Computed values

Formula	Method	Remark	Refractive index at 633 nm
a-Si<sub>0.221</sub>B<sub>0.324</sub>N<sub>0.456</sub>:H (32 at.% H, mass density 1.967 g cm⁻³)	r2SCAN with HSE06's shift	a learned potential made the glass; this method failed a lab check: refractive index	1.888